{"formula": "PdNiGe", "sg": "P4/nmm", "case": "Nᵢ⁰, periodic cell with 24 atoms", "xc": "optB88-vdW", "DOS within ~0.4 eV of EF [states/eV per atom]": 0.422}